Simulation summary

## monoclinic ZrO$_2$ (#14), hydrogen interstitial next to a tantalum-for-zirconium substitution, charge +1, spin 1/2, about C1 symmetry, nucleus: Zr with 7 O at 2.05 to 2.25 Å, 3.4 Å from the atom with the most spin
DD-PBE0 on HSE06 geometries results
remark: hardly checked against measurements for such a metal; this charge is never the stable one; the isotropic part lacks core polarization
⁹¹Zr anisotropic hyperfine coupling constant b (A∥ = a + 2b): 0.56 MHz